Formula	Space group	System	Method	Remark	¹⁷O principal hyperfine coupling constant (smallest in magnitude) [MHz]	¹⁷O HFC principal value A_ii (second largest in magnitude) [MHz]	Largest-magnitude principal value of the ¹⁷O hyperfine tensor [MHz]	Core contribution to the ¹⁷O Fermi contact term [MHz]
monoclinic HfO2	P21/c	Lu on Hf's site next to Ta on Hf's site, charge -1, spin 1/2, about C1 symmetry, nucleus: O with 1 Hf at 2.00 Å, 1 Ta at 2.02 Å and 1 Lu at 2.25 Å, 2.02 Å from the atom with the most spin	hybrid DFT (HSE06)	-	-2.89	8.17	8.85	1.05
α-Al2O3	R-3c	lanthanum dopant on an aluminum site paired with an yttrium dopant on an aluminum site, charge +2, spin 1, about C1 symmetry, nucleus: O with 3 Al at 1.87 to 2.01 Å and 1 O at 2.11 Å, with the most spin	hybrid DFT (HSE06)	-	18.8	18.9	-124	40.3
monoclinic ZrO2	P21/c	gallium dopant on a zirconium site paired with the oxygen vacancy, charge 0, spin 1/2, on the O site with 3 Zr at a mean 2.09 Å, about C1 symmetry, nucleus: O with 1 Ga at 1.91 Å and 2 Zr at 2.04 to 2.16 Å, 4.04 Å from the atom with the most spin	hybrid DFT (HSE06)	this charge is never the stable one	-16.7	-16.9	-23.9	1.56
ordered Hf0.5Zr0.5O2	Pc	lanthanum dopant on a hafnium site paired with an interstitial hydrogen atom, polar orthorhombic phase, Hf and Zr in alternate (001) planes, charge +1, spin 1/2, about C1 symmetry, nucleus: O with 1 O at 2.07 Å, 1 Hf at 2.09 Å, 1 Zr at 2.11 Å and 1 La at 2.31 Å, with the most spin	hybrid DFT (HSE06)	a lower, rearranged state exists	24.7	25.7	-231	73.5
MgO	-	scandium dopant on a magnesium site paired with a titanium dopant on a magnesium site, charge 0, spin 3/2, about C2v symmetry, nucleus: O with 5 Mg at 2.03 to 2.11 Å and 1 Ti at 2.21 Å, 2.21 Å from the atom with the most spin, mean of 2 alike	hybrid DFT (HSE06)	-	-0.70	-0.80	2.76	0.97